Computed values

Compound  Symmetry  System  Theory  Effective mass of electrons [m_0]
BSe  R-3m  at 4 GPa  HSE06+D3  0.32